DFT results

monoclinic AuSnP in C2, no. 5, with the lattice vectors of AuSnAs by TM (remark: doubtful: it relaxed to a cell whose proportions differ from the given one's by over 8%) => density of states within about 0.2 eV of the Fermi energy 0.148 states/eV per atom
tetragonal RhCo3Ag3Cu in P-4m2, no. 115, biaxial ε∥ = -0.75%, (110) plane by GGA-PBEsol => out-of-plane strain normal to (110) 0.739 %
NbS2 in Pa-3 by rVV10 => polycrystalline shear wave velocity 2.750 km/s, ΘD (elastic) 343.6 K; vs observed: NbS2 (phase not stated): Debye temperature = 265 K
orthorhombic Pb3Se4 in Pbam, no. 55 by MACE-MPA-0 (machine-learned potential) (remark: doubtful: it relaxed to a cell whose proportions differ from the given one's by over 8%) => volume per atom 31.7 A^3/atom